First-principles data

crystal & space group & system & theory & P–O nearest-neighbour bond length for charge +7 [angstrom] & off-center displacement of P (charge state +7) [angstrom] & off-center displacement of P (charge state +5) [angstrom] \\
\hline
rhombohedral YOF & #166 & O-site P & DD-RSH-CAM & 1.51 & 2.45 & 2.38 \\